Simulation summary

Au2MnCuO6 [C2/c] was studied in r²SCAN+U shifted to the HSE06 gap, where its real part of the refractive index for E ∥ b at 589 nm equals 2.42, its refractive index at 589 nm at 12° to the c axis equals 3.14 and its principal refractive index at 589 nm (12° from a) equals 3.56.

ZrPd [Pmma] was studied in r2SCAN, where its cell volume per atom equals 18.3 Å³/atom.

Y2GeCl2 [R-3m] was studied in r²SCAN+rVV10 shifted to the HSE06 gap, where its refractive index n (λ → ∞) equals 3.32, its high-frequency dielectric constant ε_∞ equals 11.0, its refractive index n (λ = 589 nm) equals 2.23, its long-wavelength Δn equals 0.992, its optical birefringence at 589 nm equals 1.168 and its photon energy at which the direct absorption coefficient reaches 1 μm⁻¹ equals 1.03 eV.

CuNi4Mn [P2_1/m] was studied in r2SCAN, where its Mn 3d PDOS per atom integrated over occupied states equals 5.7, its DOS-weighted average of E − E_F over occupied Mn 3d states equals -2.70 eV, its Ni 3d PDOS per atom integrated over occupied states equals 8.8, its DOS-weighted average of E − E_F over occupied Ni 3d states equals -2.04 eV, its Cu 3d PDOS per atom integrated over occupied states equals 9.7 and its DOS-weighted average of E − E_F over occupied Cu 3d states equals -3.20 eV.

Y2MnCoSi2C [Cm] was studied in r2SCAN, where its magnetic moment per atom equals 0.00 μ_B/atom.

BaAu2GaGe [P4/nmm] was studied in r2SCAN, where its unscreened free-carrier plasma energy ħω_p equals 4.40 eV, its minimum Drude plasma frequency over polarization directions equals 2.47 eV, its position of the lowest plasmon resonance equals 11.08 eV, its LSPR quality factor −ε′/ε″ (λ = 633 nm) equals 0.41, its solar absorptance of an opaque sample equals 35 % and its fraction of daylight transmitted by a 10-nm-thick film equals 26 %.

Sr6Cu(CN2)2N3 [P21/c] was studied in HSE06, where its computed energy band gap equals 2.32 eV.

Within r2SCAN, Ba6Au2In [Immm] is found to have a formation enthalpy of -0.51 eV per atom.